DFT results

compound & symmetry & functional & ΔE$_{f}$ [eV per atom] \\
\hline
In$_{2}$ZnLaAg & I4mm & r2SCAN & -0.5 \\